Simulation summary

RPBE at r2SCAN's lattice gives a pair made of a fluorine substitutional on nitrogen and a scandium substitutional on gallium in wurtzite gallium nitride (Cs geometry, charge q = +2) a F–Sc bond length at the defect of 2.092 Å.